Compound; Space group; Case; lab value; Functional; Result
CuMgAlTe3; P21; -; -; r²SCAN+rVV10; "mass density 4.74 g/cm^3; energy above the convex hull of competing phases 25 meV per atom; atomisation energy per atom 3.45 eV/atom"
Ga₂Ni₃Sb₄; No. 164; -; -; r²SCAN+rVV10; "mass density 7.52 g/cm^3; energy above the convex hull of competing phases 178 meV per atom; atomisation energy per atom 3.65 eV/atom; D(EF) 0.53 per eV per atom"
InGeSb; P3; -; -; r²SCAN+rVV10; "mass density 5.61 g/cm^3; energy above the convex hull of competing phases 48 meV per atom; atomisation energy per atom 3.25 eV/atom; D(EF) 0.07 per eV per atom"
AlLaMg₃N₄; No. 88; NM calculation; -; DFT-r2SCAN; "mass density 4.23 g/cm^3; atomisation energy per atom 4.73 eV/atom"
scandium oxide bromide; No. 59; -; -; r²SCAN+D4; "mass density 3.83 g/cm^3; energy above the convex hull of competing phases -32 meV per atom"
O₅Pt₃Rh; No. 84; -; -; DFT-r2SCAN; "mass density 11.38 g/cm^3; atomisation energy per atom 4.63 eV/atom; D(EF) 0.335 per eV per atom"
CaIn₂Sb₂; No. 166; -; -; r²SCAN+rVV10; "mass density 5.36 g/cm^3; energy above the convex hull of competing phases -11 meV per atom; atomisation energy per atom 3.17 eV/atom; D(EF) 0.04 per eV per atom"
Fe₂Nb; No. 139; -; -; r²SCAN+rVV10; "mass density 8.30 g/cm^3; atomisation energy per atom 5.51 eV/atom; D(EF) 0.525 per eV per atom"
trimanganese silicide; No. 221; -; Mn3Si (low temperature form, Fm-3m): density 6.71 g/cm³ (pycnometry); DFT-r2SCAN; "mass density 6.51 g/cm^3; energy above the convex hull of competing phases 51 meV per atom; atomisation energy per atom 3.82 eV/atom; D(EF) 0.45 per eV per atom"
GaNb3N6; P1; no spin; -; DFT-r2SCAN; "mass density 5.73 g/cm^3; atomisation energy per atom 5.98 eV/atom"
Fe2PdSi2; I4/mmm; no spin; -; DFT-r2SCAN; "mass density 7.06 g/cm^3; atomisation energy per atom 4.39 eV/atom; D(EF) 1.227 per eV per atom"
ordered Bi₂Te₀.₅S₂.₅; No. 11; -; -; r²SCAN+rVV10; "mass density 6.67 g/cm^3; energy above the convex hull of competing phases 13 meV per atom; atomisation energy per atom 3.22 eV/atom"